First-principles data

Si(100)-2×1:Cl, with a single Cl on every dimer atom, reaction HfCl4 → HfCl3* + Cl* (opening one of the surface's Si-Si bonds), 1.18 nm² surface unit cell / r2SCAN+rVV10 (remark: the saddle covers only part of the step) / Hf-Si distance at the transition state (a bond that the reaction forms): 2.84 Å / Cl-Si distance at the transition state (a bond that the reaction forms): 2.12 Å / Hf-Cl distance at the transition state (a bond that the reaction breaks): 2.97 Å / Si-Si distance at the transition state (a bond that the reaction breaks): 3.51 Å / lower bound on the transition state's imaginary frequency: 17 cm-1